PBEsol predicts that HgZnSSe (P3m1) has a single-crystal elastic constant C44 of 17.90 GPa, a Hill-averaged Poisson ratio of 0.348, a longitudinal sound velocity v_l (polycrystalline) of 3.706 km s⁻¹, a shear sound speed (polycrystalline) of 1.789 km s⁻¹ and a θ_D^el of 207.7 K.